## hydroxylated m-ZrO2(-111) slab with 4.5 bridge-bonded OH per nm² of surface, surface Zr atom (bonded to 6 O, and to F of the adsorbate; 1.6 Å below the adsorbate-free surface's top heavy atom) beside intact adsorbed XeF2, surface concentration Γ = 0.75 nm⁻²
HSE06 ΔSCF on r²SCAN+rVV10 geometries results
remark: its lab check passed, but had no case like this; its calibration, in a metal, may not carry over; at best metastable, as a reacted form is lower; less sure for a transition metal in a compound
Zr 3d5/2 core ionization energy (relative to the vacuum level of the surface with no adsorbate, calibrated using one experimental peak): 185.97 eV